Calculated properties

dissociation of adsorbed SiH into adsorbed H and Si on the Co/Si-terminated CoSi2(110) surface / rev-vdW-DF2 (remark: this method missed its lab check) / energy barrier for the surface reaction from the adsorbed initial state 0.63 eV
Nb_Ta in a-Ru37Ta37N26, site-averaged / RPBE on r²SCAN geometries (remark: not checked against measurements; a learned potential made the glass; only 2 sites gave a value; sites were chosen for an easy hop of the host's atom) / impurity–vacancy binding energy with a neighboring V_Ta (positive values mean attraction) -0.06 eV / vacancy exchange barrier with a neighboring Ta vacancy 1.42 eV / E_a(vacancy hop) − E_a(Ta self-hop), from barrier difference minus vacancy binding -0.02 eV
a-HfO2 on monolayer WSe2, O atom (bonded to 2 Hf at 1.92 to 2.00 Å with an angle of 102°; 3.3 Å from the defect's centre; 1.4 Å into the amorphous HfO2 from the interface) at an O vacancy with added H (charge +1; 1.9 Å into the amorphous HfO2 from the interface) in a stack / HSE06 ΔSCF on HSE06+D3(BJ) geometries (remark: atoms' shifts narrowly missed their lab check; one small model of the interface) / change in the same atom's O 1s binding energy on introducing the defect 0.16 eV
polar o-phase ZrO2 (Pca2_1) doped with La on 6.25% of cation sites, with 1.56% of the O sites vacant for charge compensation and a further 3.12% vacant uncompensated, zero pressure, single Zr30La2O61 SQS realization, uniform (no nucleation or domain walls) switching through the tetragonal phase / r²SCAN+rVV10 (remark: not checked against measurements; the tetragonal structure is distorted; the reversed state isn't stable) / energy barrier to attain the tetragonal phase 13.1 meV per formula unit